With r2SCAN+rVV10, we obtain for the reaction Ge-H* + ZrCp(NMe2)3 → Ge-Zr(C5H5)(NMe2)2* + HNMe2 (ligand exchange on a hydrogen-ended surface) on H-terminated Ge(100)-(2×1) with one H per dimer atom (1.28 nm² surface cell) a product-state bond length of the newly formed Zr–Ge bond of 2.86 Å.